Compound & Symmetry & System & Theory & Result \\
\hline
cubic SnNiLuLi & #216 & - & PET-OMat-S (machine-learned potential) & bulk modulus 86 GPa \\
Ti3Mo2Al & P4/mmm & at 12 GPa & r2SCAN+SOC & density of states within about 0.2 eV of the Fermi level 0.941 states/eV per atom \\
monoclinic WZnO$_{4}$ & - & at 5 GPa & HSE06 & longest distance from Zn to its first shell of neighbours 2.187 Å; change in volume -2.932 % \\
cubic ordered Cs$_{0.75}$Rb$_{0.25}$Cl & #229 & - & LDA & calculated band gap 4.97 eV \\
orthorhombic InHf$_{7}$ & #65 & at 3 GPa & SCAN & density of states within about 0.2 eV of the Fermi level 1.050 states/eV per atom \\
trigonal AlGa$_{5}$B$_{2}$N$_{8}$ & #156 & at 12 GPa & PBEsol & electron effective mass 0.35 electron masses \\
NpOs2Si2 & I4/mmm & - & r2SCAN & volume 16.9 Å³ per atom \\
monoclinic Ag$_{5}$Se$_{2}$Cl & #12 & - & rSCAN & calculated smallest direct gap 1.732 eV \\
tetragonal FeIr$_{8}$ & #139 & - & PBEsol+DMFT & largest lasting moment of a d shell in the paramagnet 1.012 μB; largest instantaneous moment of a d shell 2.122 μB; mass enhancement of the quasiparticles 1.316 \\
tetragonal In$_{5}$AgLa & #123 & - & HSE06 & bulk modulus 53 GPa \\
orthorhombic Ti$_{4}$Pb$_{3}$SrO$_{12}$ & #38 & - & HSE12 & calculated smallest direct gap 3.451 eV \\
tetragonal NiMo$_{2}$ & #140 & - & r2SCAN & density of states within about 0.2 eV of the Fermi level 0.993 states/eV per atom \\